According to TASK, carbon on the oxygen site with added hydrogen near the interface of a-Al2O3 on a-InGaZn4O7 (a-InGaZn4O7 side of interface 1, d = 6.6 Å) (remark: one site in one model; a metastable level in HSE06; the glass itself may hold the carrier; includes a wider rearrangement of the stack; the same calculation in HSE06 missed its lab check) has a transition level above valence band of amorphous InGaZn4O7 (+4/+3) of 0.50 eV.
According to r²SCAN ΔSCF on r²SCAN+rVV10 geometries, a surface Cu atom (bonded to 2 H and O, and to C of the adsorbate; 0.7 Å below the adsorbate-free surface's top heavy atom) beside reacted AlEt3 (split into C4H10Al (on Cu and O) and C2H5O (with O from the slab, with no bond to the surface)) on bare Cu2O (111) substrate (surface concentration Γ = 0.81 nm⁻²) (remark: its lab check passed, but had no case like this; another termination may be more stable; the surface is metastable, as it has a lower form; its calibration, in a metal, may not carry over; other products may be lower; less sure for a transition metal in a compound) has a core-level Cu 2p3/2 binding energy (from the vacuum level of the adsorbate-free surface, calibrated to one measured line) of 938.00 eV.
At the PBEsol level, Re substituting for Si (Re_Si) in beta-SiC (charge state +1, 2 unpaired electrons) shows a distance from Re to C (the 4 nearest C) of 1.98 Å and a stretching force constant between Re and C (the 4 nearest C) of 15.1 eV/Å².
According to r²SCAN ΔSCF on r²SCAN+rVV10 geometries, a C atom (bonded to 2 H, C and Si) of intact adsorbed (3-aminopropyl)triethoxysilane on amorphous SiO2 with 4.1 F per nm² (coverage 0.69 per nm²) (remark: not checked against measurements; one small patch, and a learned potential made the glass; the surface is metastable, as it has a lower form) has a core-level C 1s binding-energy shift (relative to C bonded to 2 H, C and Si in gaseous APTES) of 0.40 eV, an initial-state part of the C 1s shift (relative to C bonded to 2 H, C and Si in gaseous APTES) of 1.20 eV and a final-state (screening) part of the C 1s shift (relative to C bonded to 2 H, C and Si in gaseous APTES) of -0.80 eV.
At the r²SCAN ΔSCF on r²SCAN+rVV10 geometries level, an F atom (in C5HF6O2; bonded to C; F-C 1.34 Å; one of 3 alike) of reacted hexafluoroacetylacetone (enol) (split into C5HF6O2 (on Ga and N) and H (on N)) on bare GaN(10-10) (coverage 1.01 per nm²) (remark: its lab check passed, but had no case like this; other products may be lower) shows a core-level F 1s binding energy (from the vacuum level of the adsorbate-free surface, calibrated to one measured line) of 692.47 eV.
According to transition-state theory with Eckart tunneling on ωB97M-V//ωB97X-D3(BJ), the gas-phase protolysis MgCp2 + HI → MgCpI + CpH (remark: this method missed its lab check on rates) has a log10 of the rate constant in cm³ molecule⁻¹ s⁻¹ (100 °C, high-pressure limit) of -18.1, a log10 of the rate constant in cm³ molecule⁻¹ s⁻¹ (200 °C, high-pressure limit) of -17.0, a log10 of the rate constant in cm³ molecule⁻¹ s⁻¹ (300 °C, high-pressure limit) of -16.2 and a log10 of the rate constant in cm³ molecule⁻¹ s⁻¹ (400 °C, high-pressure limit) of -15.7.
According to DD-r²SCAN, a vacancy–H defect pair (V_Cd–H_i) in CdTe (lowest formation energy configuration for each q) (remark: not checked against measurements) has a relaxation volume (charge -1, Fermi level at the valence band top) of -17.5 Å³, a relaxation volume (charge -1, Fermi level at the conduction band bottom) of -30.8 Å³, a slope of the formation energy with tensile biaxial strain in the (001) plane (charge -1, Fermi level at the valence band top) of 30 meV/%, a slope of the formation energy with tensile strain under uniaxial stress along [110] (charge -1, Fermi level at the valence band top, minimum over orientations) of 11 meV/% and a slope of the formation energy with tensile strain under uniaxial stress along [110] (charge -1, Fermi level at the valence band top, maximum over orientations) of 19 meV/%.
At the r2SCAN level, Y,Mo-codoped polar orthorhombic HfO2 (Pca2₁) with 12.5% Y and 6.25% Mo on the cation sites (zero stress, one Hf26Y4Mo2O64 special quasirandom structure (SQS)) (remark: not checked against measurements) shows a Hill bulk modulus of 180 GPa and a Hill shear modulus of 97 GPa.
According to rev-vdW-DF2, IrF6 adsorbed on Ir(211) precovered with 6.4 CH3 per nm² (1.09 nm² cell) (remark: this method missed its lab check on clean surfaces) has an adsorption energy (negative if bound) of -2.43 eV.
According to r²SCAN on HSE06 geometries, a C–W defect pair (C_O–W_Hf) in HfZrO4 (space group Pc) (polar orthorhombic phase, Hf and Zr in alternate (001) planes, charge +1, spin 1/2, on the O site with 2 Hf and 1 Zr at a mean 2.11 Å, about C1 symmetry, nucleus: O with 1 W at 2.01 Å and 2 Zr at 2.10 to 2.22 Å, 2.78 Å from the atom with the most spin) (remark: this charge is never the stable one; in a test radical the isotropic part was over 25% off the all-electron value) has an isotropic ¹⁷O hyperfine coupling a of -8.80 MHz and an axial ¹⁷O hyperfine coupling b (A∥ = a + 2b) of -6.14 MHz.
According to transition-state theory on PBEsol, a single Zn adatom at an A step (with a square microfacet) of Hf(0001) (remark: the same calculation in r2SCAN+rVV10 missed its lab check on barriers; the prefactor is assumed, and may be tenfold off) has a rate per path of descending the step by exchange (25 °C) of 3.4 s⁻¹, a rate per path of descending the step by exchange (100 °C) of 810 s⁻¹, a rate per path of descending the step by exchange (250 °C) of 410000 s⁻¹ and a rate per path of descending the step by exchange (400 °C) of 1.3e+07 s⁻¹.
According to ωB97X-D3(BJ), the TS of the protolysis MoF5(g) + H2O2(g) → Mo(OOH)F4(g) + HF(g) (S = 1/2 pathway) has a Mo-F distance (breaking bond) of 2.14 Å, a Mo-F Mayer bond order (breaking bond) of 0.46, a H-O distance (breaking bond) of 1.26 Å, a H-O Mayer bond order (breaking bond) of 0.40, a Mo-O distance (forming bond) of 2.01 Å and a Mo-O Mayer bond order (forming bond) of 0.80.
According to PW6B95-D3(BJ)//ωB97X-D3(BJ), the vapor-phase ligand metathesis of TiH3I with SiH4 giving TiH4 and SiH3I (remark: not checked against measurements; the saddle lies below the separated products) has an activation enthalpy at 298 K (from separated reactants, singlet path) of 63.4 kJ/mol.
According to HSE06, Rh substituting for Ga (Rh_Ga) in InGaZnO4 (space group P2/m) (Ga and Zn ordered in rows, charge 0, spin 1, about Cs symmetry, nucleus: O with 2 Zn at 1.96 to 1.97 Å, 1 Rh at 2.02 Å and 1 Ga at 2.08 Å, 2.02 Å from the atom with the most spin) has an isotropic ¹⁷O hyperfine coupling a of -29.7 MHz, an axial ¹⁷O hyperfine coupling b (A∥ = a + 2b) of 7.78 MHz, a quadrupole coupling eQVzz/h of ¹⁷O of -2.91 MHz, a field-gradient asymmetry η of 0.89, a net spin on the atom (in its Voronoi cell) of 0.187 electrons and a net s spin on the atom (in its PAW sphere) of 0.008 electrons.
According to HSE06 on r²SCAN+rVV10 geometries, polar orthorhombic (Pca21) ZrO2 with uncompensated vacancies on 3.12% of the O sites (clamped to the polar phase's (001) plane at +2% biaxial strain, in its own lowest orientation, Zr32O62 cell) (remark: not checked against measurements) has a calculated band gap (counting any defect levels) of 2.14 eV.
According to rev-vdW-DF2, an ordered monolayer of the amine C6H7N (R-NH2 → RNH2*, R = phenyl) on pristine Cu(100) (coverage 4.51 molecules nm⁻², 2 per surface cell) (remark: this kind of calculation missed its lab check; not every molecule is bonded to the surface) has a monolayer thickness (from the uncoated surface's top atom to the molecules', not counting H) of 5.9 Å.
At the LAK on r²SCAN geometries level, a Ga atom (bonded to 4 O; to 5 O without the defect; 2.40 Å from the defect) at an O vacancy (charge 0; the missing O was bonded to 1 In and 2 Ga; nearest metals Ga at 1.7 Å, In at 1.8 Å, Ga at 2.4 Å, Ga at 3.4 Å and Ga at 3.4 Å) in amorphous In-Ga oxide (In:Ga = 1:2) (remark: such values missed their lab check; a learned potential made the glass; it may ionize in a larger cell; the sign means little, as η is near 1) shows a quadrupole coupling C_Q of ⁷¹Ga of -23.8 MHz.
At the r2SCAN level, an O atom (bonded to 1 Ga and 2 Zn; 3.53 Å from the defect) at an O vacancy (charge 0; the missing O was bonded to 1 In and 2 Ga; nearest metals In at 1.3 Å, Ga at 1.8 Å, Ga at 2.4 Å, In at 3.3 Å and Zn at 3.5 Å) in amorphous In-Ga-Zn-O (In:Ga:Zn = 2:3:1) (remark: such values missed their lab check; a learned potential made the glass) shows a quadrupole coupling C_Q of ¹⁷O of 4.73 MHz and a field-gradient asymmetry η of 0.64.
According to HSE06 on r²SCAN geometries, an O atom (neighbours In at 2.06 Å (which has 6 O), In at 2.07 Å (6 O), In at 2.14 Å (4 O); 3.14 Å from the defect) at an O vacancy with one H 3.4 Å away (charge 0; as H on metal; the missing O was bonded to 2 In and 1 Ga; the metals nearest to the vacant site are In at 2.0 Å, In at 2.1 Å, In at 3.4 Å, In at 3.5 Å and In at 3.7 Å) in amorphous In-Ga oxide (In:Ga = 3:1) (remark: not checked against measurements; a learned potential made the glass; this form is never the stable one in HSE06) has an isotropic ¹⁷O hyperfine coupling of -59.5 MHz, a principal ¹⁷O hyperfine value (smallest in size) of -44.3 MHz, a principal ¹⁷O hyperfine value (middle in size) of -44.3 MHz and a principal ¹⁷O hyperfine value (largest in size) of -89.9 MHz.
According to ωB97X-D3(BJ), the transition state of the gas-phase ligand exchange RuHCl3 + SiH4 → RuH2Cl2 + SiH3Cl (singlet path) (remark: spin-contaminated) has a Ru-Cl distance (breaking bond) of 2.39 Å, a Ru-Cl Mayer bond order (breaking bond) of 0.69, a Si-H distance (breaking bond) of 1.97 Å, a Si-H Mayer bond order (breaking bond) of 0.19, a Ru-H distance (forming bond) of 1.58 Å and a Ru-H Mayer bond order (forming bond) of 0.74.
According to r²SCAN molecular dynamics, the recoil ejection of W from the surface of (110) surface of tungsten, initially bare, with 4.7 chlorine atoms added per square nanometer (0 K, 0.85 nm² cell, W kicked outward along the normal, 10 W-W and 2 W-Cl bonds to the surface, 1.83 Å below the topmost atom) (remark: this method missed its lab check on differences between elements' cohesive energies; the free atom's calculated spin isn't the real one's; it probably has to squeeze past another atom; from the kinematics of one elastic head-on hit from behind, so not a sputtering threshold) has a minimum He ion energy to give the threshold recoil of 155 eV, a minimum Ne ion energy to give the threshold recoil of 36.4 eV, a minimum Ar ion energy to give the threshold recoil of 22.1 eV, a minimum Kr ion energy to give the threshold recoil of 15.1 eV, a minimum Xe ion energy to give the threshold recoil of 13.3 eV and a minimum electron energy to give the threshold recoil of 660 keV.
At the RPBE//rev-vdW-DF2 level, the elementary step H2* → 2H* on Mo(321) in the presence of 3.0 (CH3)3CN* per nm² (1.67 nm² surface supercell) (remark: the layer has a lower arrangement that the search missed; the layer rearranges into a higher form than its reference, and a lower one may exist; the search may have missed a lower arrangement of the layer) shows a reverse activation barrier from the separately adsorbed products of 1.83 eV and an energy of the transition state relative to the gas-phase reactant of 0.39 eV.
According to PBEsol on r²SCAN+rVV10 geometries, rock-salt MgO with 1 Hf on Mg sites and 1 Mg vacancy in a 16-formula-unit supercell (lowest-energy config. found, stress = 0, SG I4/mmm, pseudocubic a ≤ b ≤ c) (remark: not checked against measurements) has a mean Born effective charge of Mg along a of 1.99 e, a mean Born effective charge of Mg along b of 1.99 e, a mean Born effective charge of Mg along c of 1.99 e, a mean Born effective charge of Hf along a of 4.65 e, a mean Born effective charge of Hf along b of 4.65 e and a mean Born effective charge of Hf along c of 4.43 e.
According to TASK, O-vacancy defect near the interface of an amorphous Y2O3 film on amorphous SiO2 (z = 4.3 Å into a-Y2O3 (z = 0 at interface 1), bonding neighbors: 3 Y) (remark: one site in one model; a lower structure may be missing; the same calculation in HSE06 missed its lab check) has an effective correlation energy U (charge +1) of 0.79 eV.